Computed values

C5H10N10O2 [P-1] was studied in r2SCAN+rVV10, where its average electron effective mass equals 17.00 m_0.
Li3BaTcN3 [R-3] was studied in r²SCAN, where its average electron effective mass equals 1.50 m_0.
CuScW2O8 [C2/c] was studied in r²SCAN, where its average electron effective mass equals 2.10 m_0.
CdMn(CO3)2 [R-3] was studied in r2SCAN+U, where its average electron effective mass equals 0.80 m_0.
Within r2SCAN+rVV10, MgBr2·9H2O [C2/c] is found to have an average electron effective mass of 0.44 m_0.
Within r2SCAN+U, FrNiPdF5 [Imma] is found to have an average electron effective mass of 3.40 m_0.
Within r2SCAN+rVV10, C12H19BiCl2N2 [P-1] is found to have an average electron effective mass of 4.20 m_0.
Within r²SCAN, SrScF5 [Immm] is found to have an average electron effective mass of 4.00 m_0.